Crystal, Space group, System, Method, Result
monoclinic NiCoSi2(1 0 0) slab, P2_1, 13.2 Å thick film, DFT-LDA, D(E) averaged from about 0.2 eV below to about 0.2 eV above E_F 0.335 states/eV per atom
KFeAlH6, C2, -, r2SCAN meta-GGA, computed energy band gap 1.73 eV
beta-HCoO2(11-20) slab, -, 11.4 Å thick film, HSE06 hybrid DFT, computed energy band gap 2.48 eV
monoclinic Ni2Co5(0 0 1) slab, C2/m, 10.8 Å thick film, r²SCAN+rVV10, D(E) averaged from about 0.2 eV below to about 0.2 eV above E_F 0.829 states/eV per atom; spin polarization ratio near the Fermi energy -65.11 %; maximum atom-resolved spin moment 2.179 Bohr magnetons
CuAlSe2, P42/m, "(101) surface, 16.7 Å film", r2SCAN meta-GGA, surface energy γ 0.39 J m⁻²
tetragonal Al3CuCo2, P4/mmm, -, HSE12s, D(E) averaged from about 0.4 eV below to about 0.4 eV above E_F 0.216 states/eV per atom
hexagonal AlTa3C2, P6_3/mmc, -, SCAN+rVV10, D(E) averaged from about 0.4 eV below to about 0.4 eV above E_F 0.178 states/eV per atom
orthorhombic WNb5C2N4, Imm2, -, HSE06 hybrid DFT, D(E) averaged from about 0.4 eV below to about 0.4 eV above E_F 0.276 states/eV per atom
trigonal Zr2HfS6, P-31m, -, DFT-LDA, hole effective mass (harmonic mean over directions) 0.741 m₀
Sn2PtS6, C2/m, -, rev-vdW-DF2, E_f -0.52 eV atom⁻¹
monoclinic Sc5SiSe2S2, C2/m, -, DFT-LDA, cell volume per atom 18.2 Å³/atom
hexagonal Nb7C3N4, P-6m2, -, DFT-LDA, D(E) averaged from about 0.4 eV below to about 0.4 eV above E_F 0.468 states/eV per atom